DFT results

Experimentally, NbN (phase not stated) has a work function of 3.92 eV. We ran optB88-vdW on the (11-20) WC-type niobium nitride surface (slab thickness = 7.3 Å) and found that its work function is 4.40 eV.
We ran r²SCAN on the (11-20) NiTeSe surface [P3m1, #156] (slab thickness = 5.6 Å) and found that its work function is 4.99 eV.
We ran LDA on the (110) surface of FePtGa2 [P4/mmm] (10.5 Å film) (remark: doubtful) and found that its work function is 5.18 eV.
When an ultrathin sheet of ordered W0.75Mo0.25Te1.75Se0.25 [Pm, #6] (layer count 1) is calculated with PBE+D3(BJ) (remark: doubtful), the work function is 4.32 eV.
When the (001) α-Sr2VO4 surface [I4/mmm, #139] (slab thickness = 18.8 Å) is calculated with PBE, the work function is 1.80 eV.
When the (100) surface of RuCuAl4 [P4/nmm] (10.3 Å film) is calculated with PBE+rVV10L, the work function is 4.43 eV.
Experiment gives HgTe (F-43m) a work function of 5.9 eV. When the (100) surface plane of HgTe (mercury telluride) [I-4m2, #119] (slab thickness = 11.8 Å) is calculated with PBE, the work function is 4.40 eV.
When MoSi2 (I4/mmm) is measured, the work function is 4.73 eV. When the (0001) hexagonal molybdenum disilicide surface (slab thickness = 6.6 Å) is calculated with HSE06, the work function is 4.19 eV.